Calculated properties

compound  symmetry  method  work function Φ [eV]
IrSr₂Si(301) surface  Pnma  r²SCAN  2.58